First-principles data

Formula & Case & Method & Remark & Result \\
\hline
aqueous cleavage of the Si-O bond of Si(CH3)3-OSi(OH)3 (a cluster model of a silylated oxide or low-k film) by water (helped by NH3) & microsolvated by 3 additional H2O, c(etchant) = 1 mol/L, direct path without an adduct & r2SCAN-D4/SMD//B3LYP-D4 & this method missed its lab check & Gibbs energy barrier at 25 °C (largest rise from the reactants or any minimum reached first) 82.2 kJ/mol; log10 of the Eyring rate per bond in s⁻¹ (25 °C, 1 mol/L of etchant) -1.6 \\
F⁻-induced Ge-Si bond rupture with NH4⁺ present in the Ge(SiH3)(OH)2-SiH3 cluster model of SiGe in aqueous media & associative route in 1 M pre-associated etchant with 3 extra explicit solvent waters & r2SCAN-D4/SMD//B3LYP-D4 & this method missed its lab check; ωB97M-V's barriers for Ge and SiGe are far above those from measured etch rates & Gibbs energy barrier at 25 °C (largest rise from the reactants or any minimum reached first) 125.1 kJ/mol; log10 of the Eyring rate per bond in s⁻¹ (25 °C, 1 mol/L of preassociated etchant) -9.1 \\
breaking of the Ga-O bond in a cluster model of Ga2O3, Ga(OH)2(H2O)-OGa(OH)2(H2O), on reaction with H2PO4⁻ in the aqueous phase & with 3 more explicit water molecules and 1 mol dm⁻³ etchant, entering group attaches to the metal first, not the most favourable route found & ωB97M-V/C-PCM//B3LYP-D4 & this method missed its lab check; the metal has fewer neighbors than in many solids, so may react far more easily than its film; the metal may hold too few waters; ωB97M-V's barriers on metals are below measured ones; forms with a further bridge, which can be much lower, were left out & Gibbs energy barrier at 25 °C (largest rise from the reactants or any minimum reached first) 22.8 kJ/mol \\
reaction in which OH⁻, accompanied by N(CH3)4⁺, splits the Si–N bond of the silicon nitride model fragment Si(NH2)3-NH2 in an aqueous medium & associative route in 1 M pre-associated etchant with 3 extra explicit solvent waters & r2SCAN-D4/SMD//B3LYP-D4 & this method missed its lab check; ωB97M-V's Si-N barriers are far below those from measured etch rates & Gibbs energy barrier at 25 °C (largest rise from the reactants or any minimum reached first) 64.3 kJ/mol; log10 of the Eyring rate per bond in s⁻¹ (25 °C, 1 mol/L of preassociated etchant) 1.5 \\